Computed values

According to r²SCAN+rVV10, a single Sc atom on free-standing graphene with a divacancy whose rim is decorated with one H on each of its 4 atoms (remark: not checked against measurements; leaving the opening costs more) has a ΔE‡ for passage through the sheet, relative to the landing site of 0.74 eV and an E_b for penetration through the sheet, from the most stable site of 0.93 eV.